Simulation summary

* Hf2ZrNbN4 (space group Pmm2), neutral N vacancy (site 4 of 4), 32-atom cell: r²SCAN electronic density of states near the Fermi level (within about 0.4 eV) 0.345 states/eV per atom
* La2SeS (space group P4/mmm, tetragonal): r²SCAN electronic density of states near the Fermi level (within about 0.4 eV) 0.572 states/eV per atom
* TaSi2C3 (space group Cm), neutral Si vacancy (site 4 of 4), 36-atom cell: HISS+SOC electronic density of states near the Fermi level (within about 0.4 eV) 0.118 states/eV per atom
* ScHf3Zr2 (space group P-62m, hexagonal), neutral vacant zirconium site (Va_Zr), 48-atom cell: r²SCAN electronic density of states near the Fermi level (within about 0.4 eV) 0.871 states/eV per atom
* ZrNiGe2 (space group P4/nmm, tetragonal), neutral zirconium-on-nickel antisite defect (Zr_Ni), 32-atom cell: r²SCAN electronic density of states near the Fermi level (within about 0.4 eV) 0.511 states/eV per atom
* Zr2MoB6 (space group P6/mmm): HISS electronic density of states near the Fermi level (within about 0.4 eV) 0.212 states/eV per atom
* W8Mo (space group I4/mmm), neutral W vacancy (next to 2 Mo and 6 W), 27-atom cell: HSE06 electronic density of states near the Fermi level (within about 0.4 eV) 0.426 states/eV per atom
* rock-salt indium monophosphide, arsenic dopant on a phosphorus site (As_P), 1 in 27: r²SCAN (remark: doubtful) electronic density of states near the Fermi level (within about 0.4 eV) 0.378 states/eV per atom